DFT-HSE06 gives K$_{8}$SrCaW$_{4}$ReO$_{20}$(AsO$_{4}$) (P1) a cell volume per atom of 19.4 Å^3/atom.